Within HSE06, B on Al's site next to C on N's site in wurtzite AlN [P63mc] (charge 0, spin 1/2, about C1 symmetry, nucleus: Al with 3 N at 1.87 to 1.88 Å and 1 C at 2.10 Å, 2.1 Å from the atom with the most spin) is found to have a quadrupole coupling eQVzz/h of ²⁷Al of 10.8 MHz, a field-gradient asymmetry η of 0.10, a net spin on the atom (in its Voronoi cell) of 0.088 electrons, a net s spin on the atom (in its PAW sphere) of 0.008 electrons, a net p spin on the atom (in its PAW sphere) of 0.038 electrons and a net d spin on the atom (in its PAW sphere) of 0.013 electrons.

Si2H6* + I* → SiH3SiH2* + HI* on Si-terminated Mo3Si(110) with an I precoverage of 5.9 per nm² (1.35 nm² cell) was studied in RPBE//rev-vdW-DF2 (remark: not checked against measurements; it may split as it lands), where its reaction energy (each species adsorbed separately) equals 0.26 eV.

The band of the antisymmetric N-H stretch of weakly hydrogen-bonded NH2 bonded to Si (2 modes per cell) at the reacting site after the step N-H* + HfCl4 → N-HfCl3* + HCl on α-cristobalite SiO2(101) slab bearing 4.9 NH2 per square nanometer of surface (1.6 nm² cell) was studied in rev-vdW-DF2 (remark: not checked against measurements; one of several forms of this termination; the product may have lower forms), where its infrared intensity (per cell, field normal to the surface) equals 8.5 km/mol.

a single rhenium adatom on a bare TaC(100) surface was studied in rev-vdW-DF2 (remark: the same calculation in r2SCAN+rVV10 missed its lab check on metal adatoms; functionals disagree on its spin), where its adsorption energy from the free atom (negative if bound) equals -4.549 eV.

Within PBEsol + Landauer transport, substitutional Ni on the Co sublattice at the Σ5 (310)[001] symmetric tilt boundary in fluorite CoSi2 (1.12 solute atoms per nm²) (remark: the same calculation in r2SCAN missed its lab check on pure metals' clean boundaries; a lower structure may exist; may not be converged) is found to have a specific resistance added to the clean boundary's of 0.060 fΩ m², a specific resistance of 2.29 fΩ m², a mean electron reflection probability of 64.9 % and a Landauer conductance per area of 0.2835 ×10¹⁵ S/m².

the gas-phase ligand exchange Rh(EtCp)(CO)2 + Al(CH3)3 → Rh(CH3)(CO)2 + Al(EtCp)(CH3)2 was studied in ωB97M-V//ωB97X-D3(BJ), where its Eckart tunneling factor at the highest transition state (100 °C) equals 1, its Eckart tunneling factor at the highest transition state (200 °C) equals 1, its Eckart tunneling factor at the highest transition state (300 °C) equals 1 and its Eckart tunneling factor at the highest transition state (400 °C) equals 1.

In-site vanadium in indium(III) antimonide-I was studied in r2SCAN+rVV10 with HSE06 band edges (remark: a further charge may be stable; this method missed its lab check), where its only stable charge equals 0.00 e.

Tc on Hf's site in monoclinic HfO2 [P21/c] (charge -2, spin 1/2, about C1 symmetry, nucleus: O with 2 Hf at 2.00 to 2.03 Å and 1 Tc at 2.07 Å, 2.07 Å from the atom with the most spin) was studied in DD-PBE0 on HSE06 geometries, where its isotropic ¹⁷O hyperfine coupling a equals 1.56 MHz, its axial ¹⁷O hyperfine coupling b (A∥ = a + 2b) equals -4.22 MHz, its quadrupole coupling eQVzz/h of ¹⁷O equals -1.79 MHz and its net spin on the atom (in its Voronoi cell) equals 0.029 electrons.

Within r2SCAN on HSE06 geometries, a complex of H in an interstitial position and Zr-site La (H_i–La_Zr) in zircon (ZrSiO4) (charge +2, spin 1, about C1 symmetry, nucleus: Zr with 8 O at 2.05 to 2.31 Å, 8.31 Å from the atom with the most spin) (remark: the defect's images may have set the spin's place) is found to have a quadrupole coupling eQVzz/h of ⁹¹Zr of -27.7 MHz and a net spin on the atom (in its Voronoi cell) of -0.013 electrons.

Within r2SCAN+rVV10, a single adatom of Fe at a step of type A (square microfacet) on Ni(111) (remark: this method missed its lab check on barriers) is found to have a hopping barrier on the upper terrace of 0.079 eV, a hopping barrier along the step's foot of 0.366 eV, a barrier for descending the step by a hop, from its upper edge of 0.705 eV, a Ehrlich-Schwoebel barrier by a hop (descent saddle less terrace saddle) of 0.754 eV, a barrier for descending the step by exchange, from its upper edge of 0.426 eV and a Ehrlich-Schwoebel barrier by exchange (descent saddle less terrace saddle) of 0.474 eV.

Within r2SCAN+rVV10 on r2SCAN geometries, Rh interstitial in a-Sc2O3 (charge 0, mean over cells' lowest sites) (remark: not checked against measurements; a learned potential made the glass; the glass settled further in some cells) is found to have a solution energy (against bulk Rh) of 2.38 eV and a solution energy (against a free Rh atom) of -3.41 eV.

monoclinic (P21/c) HfO2 with N on 3.12% of the anion sites and compensating vacancies on 1.56% of the O sites (clamped to the polar phase's (111) plane at -2% biaxial strain, in its own lowest orientation, Hf32O61N2 cell) was studied in r2SCAN+rVV10 (remark: the monoclinic phase is strongly distorted), where its mean in-plane stress (positive if tensile) equals -3.5 GPa.

Fe in an interstitial position (Fe_i) in wurtzite gallium(III) nitride [P63mc] (net spin 4 μB at charge +2 and 3 μB at charge +1) was studied in HISS + one-dimensional multiphonon theory with HSE06 coupling (remark: other routes probably dominate; depends on where the coupling is taken; such values missed their lab check badly, and real capture can be far faster), where its direct multiphonon capture cross-section at 300 K (electron capture at charge +2) equals 9.3e-20 cm².

Within HSE06-D3(BJ)//r2SCAN+rVV10, the reaction O-SnCl3* + H2O → O-SnCl2(OH)* + HCl (co-reactant's ligand exchange; following O-H* + SnCl4 → O-SnCl3* + HCl; the grafted Sn is bonded to one O and one OH of the surface) on hydroxylated wurtzite ZnO(0001), with 5.6 bridging OH per nm² (1.08 nm² cell) (remark: not checked against measurements; the polar slab has an unscreened field) is found to have an adsorption energy before reaction (negative if bound) of -1.41 eV, a reaction energy (from the separated reactants to the separated products) of 0.68 eV, a reaction energy (from the separated reactants to the separated products, at the best site found) of 0.22 eV, a reaction energy (from the separated reactants to the adsorbed products, before desorption) of 0.16 eV and a desorption energy of the gaseous product of 0.52 eV.

Within r²SCAN, La- and Nb-codoped o-HfO2 (Pca2₁), La at 6.25% and Nb at 6.25% of the cation sublattice (clamped to the polar phase's (001) plane at -2% biaxial strain, in its own lowest orientation, one quasi-random Hf28La2Nb2O64 cell) (remark: not checked against measurements) is found to have a shortest edge of the pseudocubic cell of 4.969 Å, a middle edge of the pseudocubic cell of 5.171 Å and a longest edge of the pseudocubic cell of 5.296 Å.

the aqueous equilibrium [As(C2H4NO2)(OH)5]⁻ ⇌ [AsO3(C2H4NO2)]²⁻ + 2 H2O + H⁺ (ligand, in any protonation state: glycinate) was studied in ωB97M-V/SMD//B3LYP-D4 with 12 explicit outer waters (remark: this method missed its lab check; the method's mean absolute error on like measurements is 1.6 log units), where its pKa at 25 °C equals 9.2 and its standard Gibbs energy of reaction at 25 °C equals 52.3 kJ/mol.

α-Ga2O3:Zr (R-3c) with Zr_Ga on 6.25% of Ga sites, 2.6×10²¹ cm⁻³ (periodic array of neutral dopants, at the undoped r2SCAN lattice, no spin-orbit coupling) was studied in TASK on r2SCAN geometries (remark: not checked against measurements; dopant states pin the Fermi level, so the carrier count is an estimate), where its Fermi level above the conduction band edge (undoped host with as many electrons in rigid bands) equals 1.563 eV and its density of states at the Fermi level (undoped host with as many electrons in rigid bands) equals 2.7e+21 per eV per cm³.

Within r2SCAN+rVV10, the reaction Si-O + HBr → Si-Br + H-O of one molecule with one Si-O bond in amorphous phase of Hf2Si2O5N2 (at one 1.61 Å bond picked for a low transition state, with the attacked Si bonded to 3 O and 1 N, and the leaving O to 2 Si at an angle of 176° to the bond, in the product) (remark: a learned potential made the glass; other bonds change too; the attacked bond doesn't fully break) is found to have a distance from the attacked Si to the leaving O of 1.81 Å, a distance from the attacked Si to the molecule's Br of 2.54 Å, a distance from the molecule's Br to the transferred H of 2.19 Å and a distance from the leaving O to the transferred H of 1.00 Å.

Within harmonic transition-state theory on RPBE//rev-vdW-DF2, the reaction Rh(EtCp)(CO)2* → Rh(EtCp)(CO)* + CO* on Rh(111) precovered with 10.2 O per nm² (1.57 nm² cell) (remark: may be too fast, as any rise to the separated fragments isn't counted; the reactant is unbound in this method, so this means little) is found to have a log10 of the forward rate constant in s⁻¹ (200 °C) of 10.0, a log10 of the forward rate constant in s⁻¹ (300 °C) of 10.5 and a log10 of the forward rate constant in s⁻¹ (400 °C) of 10.8.

A complex of the O vacancy and Al-site Ga (VO–GaAl) in alpha-aluminum oxide (charge -1, spin 1/2, about C1 symmetry, nucleus: O with 3 Al at 1.82 to 1.91 Å and 1 Ga at 2.18 Å, 2.18 Å from the atom with the most spin) was studied in HSE06, where its isotropic ¹⁷O hyperfine coupling a equals -40.6 MHz, its axial ¹⁷O hyperfine coupling b (A∥ = a + 2b) equals -3.54 MHz, its quadrupole coupling eQVzz/h of ¹⁷O equals 1.86 MHz, its field-gradient asymmetry η equals 0.26, its net spin on the atom (in its Voronoi cell) equals 0.027 electrons and its net s spin on the atom (in its PAW sphere) equals 0.004 electrons.

An ordered monolayer of C6H6O (R-OH → RO* + H*, R = phenyl, H* on a surface anion) on pristine (-111) facet of monoclinic-phase ZrO2 (4.51 molecules per nm², 2 per cell) was studied in rev-vdW-DF2, where its mean number of bonds to the surface equals 1 per molecule and its mean bond length from the molecule's O to the surface's Zr equals 2.01 Å.

Within LC-ωPBE-D3(BJ)/SMD//B3LYP-D4, the breaking of the silicon-silicon bond in Si(SiH3)3-SiH3 (a molecular model of silicon) by the NH2O⁻ ion in water (3 further explicit waters, etchant at 1 mol/L, associative path) (remark: this method missed its lab check) is found to have a Gibbs energy of the product complex relative to the separated reactants (25 °C) of -17.1 kJ/mol.

Within TASK on r2SCAN geometries, 4H-SiC (P63mc) doped with manganese to 3.0×10²¹ cm⁻³ (6.25% of the carbon sites) (periodic array of neutral dopants, site beside 4 Si (hexagonal), at the undoped r2SCAN lattice, site symmetry m, no spin-orbit coupling) (remark: not checked against measurements; another form is close in energy, and other methods may prefer it; the conduction band edge is ill-defined) is found to have a shift on doping of the fourth-lowest level into which the conduction band edge splits (minority spin) of 0.538 eV and a spectral weight of the fourth-lowest level into which the conduction band edge splits (minority spin) of 8 %.

Within LAK on r2SCAN geometries, an In atom (bonded to 6 O; 2.86 Å from the defect) at interstitial H (charge -1; as a hydroxyl; nearest metals Zn at 2.6 Å, In at 2.6 Å, In at 2.9 Å, In at 2.9 Å and In at 3.0 Å) in amorphous In-Ga-Zn-O (In:Ga:Zn = 2:1:2) (remark: such values missed their lab check, which had only other elements; a learned potential made the glass; it may ionize in a larger cell; metals trap two of the electrons, and in HSE06 such forms are almost never as stable as charge +1) is found to have a quadrupole coupling C_Q of ¹¹⁵In of -187 MHz.